| crystal | symmetry | case | functional | remark | surface energy γ [J m⁻²] |
|---|---|---|---|---|---|
| La2NiSb | Pnma | (010) surface, 11.2 Å film | HSE12s | doubtful: it includes the strain energy of another functional's geometry | 1.04 |